Calculated properties

bixbyite Sc2O3, diffusion of interstitial germanium, path: the lowest for long-range travel, charge 0 / r²SCAN (remark: a rival form or path lies close; it may have changed its form; not checked against measurements) / migration barrier at +2% biaxial strain in the (001) plane in the most favourable orientation 0.977 eV